* trigonal Sn₂GeS₃Se₃ (space group #156): DFT (LDA) volume 22.4 Å^3/atom